Simulation summary

compound, symmetry, case, theory, energy relative to the P3m1 order with 50% unlike pairs [meV/atom]
ordered Na0.5Li0.5S, "P3m1, No. 156", "P3m1 ordering, 75% unlike pairs", PBE, -16.16
TiSi3O8, "P-6m2, No. 187", "P-6m2 ordering, 50% unlike pairs", MACE-MPA-0+D3(BJ) (machine-learned potential), 0.645